| Compound | Space group | Theory | Magnetic moment [μB per atom] |
|---|---|---|---|
| hexagonal Cs<sub>4</sub>Ta<sub>7</sub>Se<sub>14</sub> (cesium tantalum selenide) | P6<sub>3</sub>/m, hexagonal | r2SCAN meta-GGA | 0.00 |